{"formula": "cubic K2RuBr6", "sg": "No. 225", "xc": "r²SCAN", "remark": "doubtful: the run may have ended in a false, metastable or unconverged electronic or spin state; without LO-TO splitting", "highest Γ-point phonon frequency [1/cm]": 228}